Calculated properties

compound, symmetry, theory, cell volume per atom [Å³/atom]
ordered PbS₀.₅Se₀.₅, "P4/mmm, tetragonal", SevenNet-l3i5 (machine-learned potential), 29